Computed values

compound; symmetry; system; theory; remark; result
stannite SnZnAg2S4; -; -; r²SCAN; -; atomic volume 22.9 Å³/atom
Hg2Pd6Ta3; Immm; -; r2SCAN+rVV10; -; atomic volume 16.8 Å³/atom
Zn5Al3CrTa3N12; Pc; -; r²SCAN; the magnetic order is undecided; "maximum local moment m_max 2.88 μ_B; magnetization 0.16 T; energetic preference for ferromagnetism over the lowest-lying alternative ordering 0.0 meV per magnetic atom"
In3SbAsP; Cm; carriers: electrons; HSE06 with spin-orbit coupling where it matters, at 300 K; -; m*_DOS,e (HSE06) 0.04 m0
NaB4P5; P-4m2; -; a learned potential, on slabs that it relaxed and DFT didn't; -; "⟨γ⟩_Wulff (MLIP-relaxed slabs, not DFT-relaxed) 0.89 J/m^2; Wulff area fraction of the main facet family from slabs relaxed with a machine-learning potential but not with DFT 64 %; equilibrium crystal shape (ECS) flatness (slabs relaxed by ML potential, not DFT) 3.5; Wulff shape elongation (MLIP-relaxed slabs, no DFT relaxation) 1; Wulff shape sphericity (MLIP-relaxed slabs, no DFT relaxation) 0.71"
CuPr4LiO8; Cmmm; -; r²SCAN; -; "density 6.46 g cm⁻³; decomposition energy (negative if stable) -9 meV per atom"
MoNbIrO6; P4_2nm; -; r2SCAN+rVV10; -; "density 7.91 g cm⁻³; decomposition energy (negative if stable) 147 meV per atom; energy of cohesion 6.17 eV per atom"
Al3GaBe4Mg2N8; P-3m1; -; HSE06 with spin-orbit coupling where it matters, at 300 K; -; m*_DOS,e (HSE06) 0.34 m0
NbAlO3(112); Cm; -; r²SCAN; may be polar; surface energy per unit area 1.81 J/m^2
InNi2La2; Cmmm; -; r²SCAN; -; magnetization M 0.00 μ_B/atom
AlCo(015); Imma; -; r²SCAN; -; WF 4.25 eV
Al4TiSc; F-43m; H_i center; r²SCAN; -; "binding energy E_b of one inserted H atom -0.15 eV; ΔV on adding one H atom 1.7 Å³; change in total magnetization of the cell upon insertion of one H atom -0.97 μ_B"
Cu(NO3)2; R-3; -; r2SCAN+U+rVV10; -; K_0 17 GPa
Y2BaF8(021); C2/m; -; r²SCAN; -; surface energy per unit area 0.67 J/m^2
Ni4Cu7Ga; P63; -; HSE06; -; theoretical band gap E_g 0.00 eV
AlCu2O2; P-3m1; -; r²SCAN; -; ΔH_f -1.72 eV per atom